Calculated properties

rhombohedral Ta12W in R-3m, rhombohedral
functional: r²SCAN
field gradient Vzz (W): 17.3 ×10²¹ V/m²
field gradient's asymmetry (W): 0.00

orthorhombic C7H4FeN2O6 in Pna21, orthorhombic
functional: r2SCAN+rVV10
electrons per atom (filled shells, N 2p): 3.3
band centre from the valence band top (filled shells, N 2p): -5.77 eV
electrons per atom (filled shells, H 1s): 0.5
band centre from the valence band top (filled shells, H 1s): -7.43 eV

monoclinic SrBiAlS4 in P21/m, monoclinic
functional: r2SCAN+rVV10
nearest neighbours (Al–S): 2.22 Å
nearest neighbours (Bi–S): 2.70 Å
nearest neighbours (Sr–S): 2.92 Å

rhombohedral BaIrInSn in R3m, rhombohedral
functional: r²SCAN
width of hyperbolic range: 0.00 eV
mean interband ε2 from 800 to 2500 nm: 21

cubic Pt2As2O7 in Fd-3m, cubic
functional: r²SCAN
gap slope with pressure: 0.2 meV/GPa
calculated gap slope with log volume: -0.03 eV
calculated least direct gap slope with log volume: 0.16 eV
hydrostatic bulk modulus: 208 GPa

orthorhombic Ga5P3Te3 in Pmm2, orthorhombic
functional: r2SCAN+rVV10
elastic constant (C11): 121 GPa
elastic constant (C12): 17.9 GPa
elastic constant (C13): 41.1 GPa
elastic constant (C22): 112 GPa
elastic constant (C23): 41.9 GPa
elastic constant (C33): 96.5 GPa

C6H16Cl2GeP2 in C2/c
functional: r2SCAN+rVV10
bulk over shear modulus: 1.97
longitudinal sound speed: 3.62 km/s
transverse sound speed: 1.99 km/s
mean sound speed: 2.22 km/s
Debye temperature: 302 K
minimum lattice thermal conductivity: 0.88 W/(m K)

rhombohedral MnCr3Te8 in R-3m, rhombohedral
functional: r2SCAN+rVV10
elastic constant (C11): 67.0 GPa
elastic constant (C12): 22.4 GPa
elastic constant (C13): 22.0 GPa
elastic constant (C33): 44.5 GPa
elastic constant (C44): 5.6 GPa
elastic constant (C14): -0.7 GPa

orthorhombic ScTi3 in Cmcm, orthorhombic
functional: r²SCAN
volume: 18.8 Å³ per atom

tetragonal NbRh5Ge in P4/mmm, tetragonal
functional: r²SCAN
permittivity at 633 nm (ε1): 11
permittivity at 633 nm (ε2): 25

Ba2BiSbTe5 in Cmc21
functional: r2SCAN+rVV10
states at the Fermi level: 0.077 per eV per atom

monoclinic HfTi6Mn2 in C2/m, monoclinic
functional: r²SCAN
unscreened plasma energy of free electrons: 2.99 eV
least unscreened plasma energy over polarisations: 1.96 eV
lowest plasmon: 9.46 eV
sunlight absorbed by an opaque piece: 43 %
daylight through a 10 nm film: 16 %
width of hyperbolic range: 0.00 eV